Computed values

A15 niobium-germanium (No. 223), +0.75% uniaxial deformation along [110] by r2SCAN => mean density of states in a window of roughly ±0.2 eV centred on E$_F$ 1.274 states/eV per atom, uniaxial stress (+ tensile, − compressive) 0.854 GPa
hexagonal VZr$_2$ (No. 191) by PBEsol => mean density of states in a window of roughly ±0.2 eV centred on E$_F$ 0.893 states/eV per atom, average v$_F$ 3.262 10⁵ m/s, spin polarization near the Fermi level 22.64 %, VRH shear modulus G 41.19 GPa, E$_{VRH}$ 109.9 GPa, elastic constant C$_{11}$ 191.8 GPa
AlB2P2As (Imm2) by SevenNet-0 (machine-learned potential) => ΔH$_f$ -0.23 eV per atom
ZrIrCoAl (F-43m) by HSE06 (remark: without LO-TO splitting) => highest Γ-point phonon frequency 280 cm^-1